First-principles data

| Compound | Case | Method | Result |
|---|---|---|---|
| C2H6 adsorbed on H-terminated Si(111), with one H on each top Si atom | coverage 0.87 per nm², intact | r2SCAN+rVV10 | shortest intermolecular-type (nonbonded) H···H distance, adsorbed species to surface 2.50 Å; largest adsorption-induced change in C-H bond length 0.001 Å; largest change in C-C bond length on adsorption 0.000 Å |
| HBr adsorbed on diamond(100)-(2×1) with one H on each dimer atom | coverage 0.99 per nm², intact | r2SCAN+rVV10 | shortest intermolecular-type (nonbonded) H···H distance, adsorbed species to surface 2.18 Å; largest adsorption-induced change in Br-H bond length 0.005 Å |